DFT results

FeNi3Si8 in Pm-3m, partner: SrTiO3(001) by r²SCAN+rVV10 → interfacial adhesion work with SrTiO3(001) computed using r2SCAN+rVV10 2.07 J m-2